DFT results

Calculations on ZrAg₃Br₇ [#8] with r²SCAN+rVV10 yield a nearest neighbours (Zr–Br) of 2.51 Å and a nearest neighbours (Ag–Br) of 2.61 Å. Calculations on RhPdSe₃ [#148] with r2SCAN meta-GGA yield a reflectance (450 nm) of 53 %, a reflectance (550 nm) of 51 %, a reflectance (633 nm) of 54 % and a reflectance (650 nm) of 54 %. With r²SCAN+U, we obtain for CoBO₃ [#2] a bulk modulus of 69 GPa. With r2SCAN meta-GGA, we obtain for Ni₇TaAs₂ [#139] a field gradient Vzz (Ta) of -0.91 ×10²¹ V/m², a field gradient's asymmetry (Ta) of 0.00, a quadrupole coupling size (Ta) of 69.7 MHz, a highest NQR line (Ta) of 14.9 MHz, a field gradient Vzz (As) of 2.79 ×10²¹ V/m² and a field gradient's asymmetry (As) of 0.00. With r2SCAN meta-GGA, we obtain for SbO(PO4) [P212121] a field gradient Vzz (Sb) of 10.6 ×10²¹ V/m², a field gradient's asymmetry (Sb) of 0.52, a quadrupole coupling size (Sb) of 139 MHz, a highest NQR line (Sb) of 39.7 MHz, a field gradient Vzz (P) of 0.95 ×10²¹ V/m² and a field gradient's asymmetry (P) of 0.36. With r2SCAN meta-GGA, we obtain for SrCa2Zn2Ga2 [R-3m] a formation energy of -0.42 eV per atom. Calculations on AlSc₃N [#65] with r2SCAN meta-GGA yield a formation energy of -1.11 eV per atom. With r2SCAN meta-GGA, we obtain for AgCuY [#14] an interband ε2 (0.5 eV) of 82, an interband ε2 (0.75 eV) of 59, an interband ε2 (1 eV) of 43, an interband ε2 (1.25 eV) of 32, an interband ε2 (1.5 eV) of 23 and an interband ε2 (2 eV) of 13.